Computed values

At the PBEsol level, Zr2Au (C2/m) shows a DOS near E_F (about ±0.4 eV) of 0.669 states/eV per atom.
According to r2SCAN, orthorhombic ZnGeN2 (Pna21) has an E_f of -0.3 eV atom⁻¹.
According to HSE06, Sc2TiGeC (P4/mmm) has a DOS near E_F (about ±0.2 eV) of 0.528 states/eV per atom, a shear modulus (VRH average) of 94.51 GPa, a polycrystalline Young's modulus (Hill) of 227.9 GPa, a single-crystal elastic constant C11 of 275.2 GPa, a single-crystal elastic constant C12 of 32.53 GPa and a single-crystal elastic constant C13 of 57.82 GPa.
At the PBEsol level, LaAgF4 (P4/mmm) shows a calculated E_g of 2.6 eV.
According to rSCAN, RuW2N3 (Cm) has a DOS near E_F (about ±0.2 eV) of 0.292 states/eV per atom.
According to MS-B86bl, CaFeBiHfO6 (R3) (remark: not the ground state) has an E_f of -2.1 eV atom⁻¹.
At the vdW-DF3-opt2 level, Al5P2AsSb2 (R3m) shows a calculated E_g of 0.5 eV.
At the MACE-MPA-0 (machine-learned potential) level, scandium niobate (C2/m) (remark: without LO-TO splitting) shows a highest optical phonon frequency at Γ of 838 cm⁻¹.